Simulation summary

ilmenite-type ZnSiO3 (R-3) was studied in DFT (PBEsol), where its total energy with respect to the Ibam structure equals 27.91 meV per atom.
high-temperature clinoenstatite (MgSiO3) was studied in SevenNet-l3i5+D3(BJ) (machine-learned potential), where its total energy with respect to the Ibam structure equals -75.80 meV per atom.
HP3-SiS2 was studied in r2SCAN meta-GGA (remark: doubtful: it includes the strain energy of another functional's geometry), where its total energy with respect to the Ibam structure equals 13.61 meV per atom.
Within rSCAN, BeCl2 (Fm-3m) (remark: doubtful: it includes the strain energy of another functional's geometry) is found to have a total energy with respect to the Ibam structure of 1137 meV per atom.